Computed values

rhombohedral AgAlBe2S4 (space group R3m, #160)
functional: DFT (r2SCAN)
magnetization M: 0.00 μB per atom

YbZn$_5$ (space group P6/mmm)
functional: DFT-PBEsol
magnetization M: 0.00 μB per atom

Ga$_4$SiP$_2$S (space group I$\bar{4}$)
functional: DFT (r2SCAN)
magnetization M: 0.00 μB per atom

Zr$_5$C$_3$S (space group P6$_3$mc)
functional: DFT (r2SCAN)
magnetization M: 0.00 μB per atom

Cs2SrGeO4 (space group P21/m)
functional: DFT (r2SCAN)
magnetization M: 0.00 μB per atom

TaRh$_2$Ir (space group I4/mmm)
functional: DFT (r2SCAN)
magnetization M: 0.00 μB per atom

GaSnSbO$_6$ (space group Cm)
functional: hybrid DFT (HSE06)
magnetization M: 0.00 μB per atom

Rb$_2$AgAuH$_6$ (space group I4/mmm)
functional: DFT (r2SCAN)
magnetization M: 0.00 μB per atom